La3Y5Bi4As2Te2 [Cm, monoclinic] was studied in MACE-MPA-0 (machine-learned potential), where its VRH shear modulus G equals 32.25 GPa, its Hill-averaged Young's modulus equals 80.88 GPa, its highest Γ-point phonon frequency of the simulation cell equals 167.5 cm^-1, its formation energy referenced to the P2/m phases of La4Bi2AsTe and Y4Bi2AsTe equals 19.34 meV/atom, its polycrystalline Poisson's ratio ν (Hill average) equals 0.254 and its speed of sound (longitudinal, polycrystalline) equals 3.737 km/s.
A neutral La vacancy defect (next to 3 Ge and 3 Te) in La6Ge2Te3S [P-1, triclinic] (36-atom cell) was studied in WC, where its density of states within about 0.4 eV of the Fermi energy equals 0.398 states/eV per atom.
Within r2SCAN meta-GGA, the (10-10) surface of V4Au2CN [P-3m1] (7.6 Å film) (remark: doubtful: the cells may be in different spin or electronic states, so their differences needn't come from the stated change) is found to have an E_surf of 2.48 J m⁻².
Within r2SCAN meta-GGA, Cr2FePt9 [P4/mmm, tetragonal] is found to have a unit cell dimension a of 3.894 Å and a lattice parameter c of 11.68 Å.
Within r²SCAN+D3(BJ)-ATM, the (10-10) surface of MgSc2SnO6 [P-3m1] (5.8 Å film) is found to have a VBM depth below vacuum of 5.83 eV.
Within r2SCAN meta-GGA, Al substituting for Fe (next to 3 Co, 10 Fe and 1 Ge) in Fe6CoGe [R-3m] (1 in 24) is found to have a density of states within about 0.4 eV of the Fermi energy of 0.475 states/eV per atom, a spin polarisation near the Fermi level of -27.91 %, a total magnetization of the cell of 67.46 μB and a largest on-site spin moment of 2.950 μB.
Within GGA-PBEsol, Ni replacing Pt (4-fold site) in Y2Pt3CuGe4 [C222, orthorhombic] (1 in 9) is found to have a substitutional energy of 0.50 eV.
Within HSE06 hybrid DFT, P2WO8 [P-3m1, trigonal] (remark: doubtful: it includes the strain energy of another functional's geometry) is found to have an E_f of -2.13 eV per atom.
Within r²SCAN+rVV10, a 2D sheet of GeSb2SeTe3 [Pm, monoclinic] (2 layers) is found to have an avg. NN distance rNN of 2.896 Å, a separation of the outermost nuclei along the surface normal of 25.05 Å and an average spacing between adjacent layers of 13.96 Å.
Within rev-vdW-DF2, the (110) FeCo5 surface [P4/mmm, tetragonal] (6.9 Å film) (remark: doubtful: it includes the strain energy of another functional's geometry) is found to have an E_surf of 2.86 J m⁻².
Br replacing Te in antimony telluroiodide [C2/m, monoclinic] (1 in 12) was studied in optPBE-vdW (remark: doubtful: it includes the strain energy of another functional's geometry), where its substitutional energy equals -0.18 eV.
Within GGA-PBEsol, In replacing Zn (site 2 of 2) in Rh3Zn [R-3m, rhombohedral] (1 in 9) is found to have a density of states within about 0.4 eV of the Fermi energy of 1.167 states/eV per atom.
The (10-10) surface of Y3NiIn5 [P-62m] (19.1 Å film) was studied in vdW-DF-cx, where its work function φ equals 3.31 eV.
A neutral Si vacancy defect in Sc2Co2Si [P-1, triclinic] (30-atom cell) was studied in HSE06 hybrid DFT (remark: doubtful: the average over energy may be far from the value at the Fermi level itself, and can even change the other way), where its density of states within about 0.4 eV of the Fermi energy equals 0.528 states/eV per atom.
The (11-20) surface of CdGaSbTe [R3m] (8.8 Å film) was studied in HSE12s, where its calculated band-gap energy equals 1.74 eV.
A (001)-oriented film of La2SnO (about 9 Å thick (on the ordered crystal's own axes)) was studied in r2SCAN meta-GGA, where its calculated band-gap energy equals 0.00 eV.
Within PET-MAD-S 1.6 (machine-learned potential), PdTl2Br2Cl4 [I4/mmm, tetragonal] is found to have a VRH shear modulus G of 8.69 GPa, a Hill-averaged Young's modulus of 22.40 GPa, an elastic stiffness constant C11 of 28.66 GPa, an elastic stiffness constant C12 of 8.48 GPa, an elastic stiffness constant C13 of 14.61 GPa and an elastic stiffness constant C33 of 27.02 GPa.
Co6Cu2AgAl6 [Fmmm] was studied in GGA-PBEsol, where its density of states within about 0.4 eV of the Fermi energy equals 0.733 states/eV per atom, its spin polarisation near the Fermi level equals -49.38 %, its largest on-site spin moment equals 1.197 μB and its formation energy referenced to the I4/mmm phases of Co2CuAl2 and Co2AgAl2 equals 14.37 meV/atom.
Within r2SCAN meta-GGA, a neutral Pt antisite on the Al site (next to 8 Rh) in Rh3PtAl4 [P4/mmm, tetragonal] (32-atom cell, from the pure elements) is found to have a ΔEf of 2.73 eV.
F replacing O (site 1 of 2) in TaTi2O6 [P42/mnm, tetragonal] (1 in 24) was studied in r2SCAN meta-GGA, where its substitutional energy equals 0.00 eV.
Ti2MnF9 [P-3m1, trigonal] was studied in r2SCAN meta-GGA, where its E_f equals -3.49 eV per atom.
Within HLE17, V4Ru8Ga3Si [Pmmm, orthorhombic] is found to have a density of states within about 0.4 eV of the Fermi energy of 0.739 states/eV per atom.
Within GW (G0W0 from r²SCAN), a neutral As vacancy defect (site 4 of 5) in GaAl5As5Sb [Pm, monoclinic] (48-atom cell) is found to have a calculated largest gap near EF of 0.396 eV and a calculated energy of the lowest unoccupied state relative to the highest occupied state of 0.396 eV.
Within GGA-PBEsol, Ti6In6P2N [C2/m] is found to have a density of states within about 0.4 eV of the Fermi energy of 0.595 states/eV per atom and a formation energy referenced to the R-3m phases of Ti2In2N and Ti2In2P of 9.444 meV/atom.